Simulation summary

surface-bound atomic nitrogen on molybdenum (110), 6 N* per cell, areal density 10.7 nm⁻², weakest-binding N at its minimum-energy site, other N* staying adsorbed; rev-vdW-DF2; maximal host-lattice displacement u_max produced jointly by all N atoms in the cell 0.47 angstrom; total host strain energy E_strain from all N atoms in the cell 1.74 eV
Ni/Si-terminated NiSi(111) with O in a subsurface interstitial position, axes b < a < c, 1.3 O atoms/nm², most stable site 2.15 to 4.3 Å deep; rev-vdW-DF2; largest host-lattice atomic displacement u_max 0.62 angstrom; elastic strain energy stored in the host lattice 1.46 eV
subsurface interstitial C under the Si-terminated CoSi2(111) surface, 2.0 C atoms/nm², most stable site up to 2.58 Å deep; rev-vdW-DF2; largest host-lattice atomic displacement u_max 1.13 angstrom; elastic strain energy stored in the host lattice 1.32 eV
transition state for N diffusion into Al-terminated Al3Ta(110), 1.4 N/nm², most stable surface site ↔ most stable subsurface site within the top 2.15 Å; rev-vdW-DF2; largest host-lattice atomic displacement u_max 0.40 angstrom; elastic strain energy stored in the host lattice 0.70 eV
activated complex for oxygen diffusion into the (100) face of copper, 1.7 O/nm², most stable subsurface site at depth ≤ 2.15 Å ↔ most stable site at depth 2.15–4.3 Å; rev-vdW-DF2; largest host-lattice atomic displacement u_max 0.69 angstrom; elastic strain energy stored in the host lattice 1.38 eV
atomic H on the stepped Ru(10-15) surface, 1.0 H atoms/nm², most stable site; rev-vdW-DF2; largest host-lattice atomic displacement u_max 0.05 angstrom; elastic strain energy stored in the host lattice 0.03 eV
interstitial H atom beneath the Al(111) surface, 2.0 hydrogen atoms per nm², in the most stable of the sites lying 2.15 to 4.3 Å under the surface; rev-vdW-DF2; largest host-lattice atomic displacement u_max 0.16 angstrom; elastic strain energy stored in the host lattice 0.17 eV
interstitial H atom beneath the Rh(100) surface, 1.7 hydrogen atoms per nm², in the most stable of the sites lying 2.15 to 4.3 Å under the surface; rev-vdW-DF2; largest host-lattice atomic displacement u_max 0.06 angstrom; elastic strain energy stored in the host lattice 0.09 eV
Al/Ni-terminated NiAl(110) with C in a subsurface interstitial position, 1.4 carbon atoms per nm², in the most stable of the sites lying 2.15 to 4.3 Å under the surface; rev-vdW-DF2 (remark: a whole plane shifted sideways, so it may depend on the slab's size); largest host-lattice atomic displacement u_max 0.64 angstrom; elastic strain energy stored in the host lattice 1.19 eV
subsurface interstitial P under the Al-terminated γ-TiAl(110) surface, indices of the four-atom cell, 1.5 P atoms/nm², most stable site 2.15 to 5 Å deep; rev-vdW-DF2 (remark: metastable, as a structure with a displaced host atom lies over 1 eV lower); largest host-lattice atomic displacement u_max 0.42 angstrom; elastic strain energy stored in the host lattice 2.06 eV